DFT results

crystal  symmetry  case  functional  remark  result
Bi10Mo3O24 (bismuth molybdenum oxide)  C2, #5  point defect V(Bi), 4c lattice site at (0.24, 0.48, 0.81) in reduced coordinates  r2SCAN with HSE06 band edges  further charges may be stable  ZPL of the conduction-band-to-defect transition (initial charge state +1) 2.15 eV; lattice reorganization energy λ (e⁻ capture, initial q = +1) 1.39 eV; mean energy of the phonons coupled to electron capture by a center of charge +1 83 meV; classical NMP barrier (e⁻ capture, initial charge state +1) 0.10 eV
Pt(Se0.8855S0.1145)2  P-3m1, #164  statistically disordered mixed crystal  r2SCAN+rVV10  -  mean atomic volume 21.0 Å3/atom
GaP (gallium phosphide)  -  Cd(Ga)–N(P) center  hybrid DFT (HSE06)  -  net magnetic moment of the defect with charge -1 0 μB
Fe3AlSi2 (iron aluminum silicide)  P4/mmm, #123  (1 0 3) slab, Fe3AlSi2 termination above Fe3AlSi2  DFT (r2SCAN)  -  isotropic surface stress f (tensile positive) 3.4 N/m
Mg5In2 intermetallic  Ibam, #72  (1 1 0) slab, Mg termination above In  DFT (r2SCAN)  -  surface energy σ 0.62 J m-2
Ba2P2S6  P21/c  (010) surface, ending in half a plane of S over half a plane of S and P, from the bulk band edges  hybrid DFT (HSE06)  -  ionisation energy 6.85 eV
rhabdophane-type NdPO4  -  (10-10) slab, 2 O termination above 2 O and Nd2P2, from the bulk band edges  hybrid DFT (HSE06)  4f levels left out  EA 1.60 eV
Ag3InAl2Se6 (silver indium aluminum selenide)  I-4, #82  point defect V(Se), Wyckoff site 8g, x = 0.23, y = 0.26, z = 0.12, growth conditions minimizing the defect's E_form  r2SCAN+rVV10 with HSE06 band edges  -  defect formation energy at the valence band maximum (q = +2) 1.07 eV; defect formation energy at the valence band maximum (q = 0) 1.78 eV; defect formation energy at the valence band maximum (q = -1) 3.44 eV; defect formation energy at the valence band maximum (q = -2) 5.65 eV